Simulation summary

According to PBEsol, hexagonal ordered Mo0.5W0.5N2 [P-6m2, hexagonal] (periodic 1/1 multilayer) has a bulk modulus of 367 GPa.
According to PET-MAD-S 1.6 (machine-learned potential), monoclinic In2Se2TeS [C2/m, monoclinic] (periodic 2/2 multilayer) has a bulk modulus of 32 GPa.
According to SevenNet-l3i5 (machine-learned potential), orthorhombic ordered Hf0.5Zr0.5Ge [Pmc2_1, orthorhombic] (periodic 2/2 multilayer) has a bulk modulus of 127 GPa.
At the PET-OMat-S (machine-learned potential) level, Sc6BC [P2/c] (2 + 2 superlattice) shows a bulk modulus of 57 GPa.
According to MACE-MPA-0 (machine-learned potential), monoclinic SnCdPb2Se2S2 [P2/m, monoclinic] (periodic 2/2 multilayer) has a bulk modulus of 49 GPa.
According to HSE06, tetragonal ordered PdAl0.5Ga0.5 [P4/mmm, tetragonal] (periodic 1/1 multilayer) has a bulk modulus of 159 GPa.
At the PET-OMAD-S (machine-learned potential) level, Cs2TeSeS4 [P1] shows a bulk modulus of 15 GPa.
According to PET-OMat-S (machine-learned potential), monoclinic GaInHgS4 [P2, monoclinic] (periodic 2/2 multilayer) has a bulk modulus of 31 GPa.
At the PET-OMAD-S (machine-learned potential) level, cubic PbSnW6 [Pm-3, cubic] (periodic 1/1 multilayer) shows a bulk modulus of 243 GPa.
At the PET-MAD-S 1.6 (machine-learned potential) level, tetragonal NaPoSe2 [I4_1/amd, tetragonal] shows a bulk modulus of 41 GPa.
According to MACE-MPA-0 (machine-learned potential), orthorhombic Ni3Ti2 [Cmcm, orthorhombic] has a bulk modulus of 128 GPa.
According to MACE-MPA-0 (machine-learned potential), Zn4Ga2MgAl [C2/m] (1 + 1 superlattice) has a bulk modulus of 57 GPa.
According to MACE-MPA-0 (machine-learned potential), tetragonal YCaSeS [P4mm, tetragonal] (periodic 2/2 multilayer) has a bulk modulus of 67 GPa.
At the EAM (force field) level, Co4NiAg [Amm2] shows a bulk modulus of 151 GPa.
According to PBEsol, V3Mo3Si2 [R-3] (2 + 2 superlattice) has a bulk modulus of 241 GPa.
According to PBEsol, monoclinic Nb2InScO8 [P2_1, monoclinic] (periodic 2/2 multilayer) has a bulk modulus of 170 GPa.